Simulation summary

We ran HSE06 hybrid DFT on P4S6 (P21/m) and found that its theoretical band gap is 2.9 eV.

We ran r2SCAN+rVV10 shifted to the HSE06 gap on monoclinic Rb2CeAu2Se4 (C2/m, no. 12) and found that its refractive index at long wavelengths is 2.79, its electronic permittivity is 7.76, its refractive index at 589 nm is 3.12, its birefringence at long wavelengths is 0.469, its birefringence at 589 nm is 0.694 and its onset of direct absorption at 1 per μm is 1.09 eV.

When tetragonal Li2AuSn2 (I41/amd, no. 141) is calculated with r2SCAN meta-GGA, the mean interband ε2 from 800 to 2500 nm is 23.

We ran r2SCAN meta-GGA on vlodavetsite (Ca2Al(SO4)2ClF2·4H2O) and found that its mean Bader charge (Ca) is 1.68 e, its mean Bader charge (Al) is 2.63 e, its mean Bader charge (H) is 0.66 e, its mean Bader charge (S) is 4.09 e, its mean Bader charge (Cl) is -0.79 e and its mean Bader charge (O) is -1.41 e.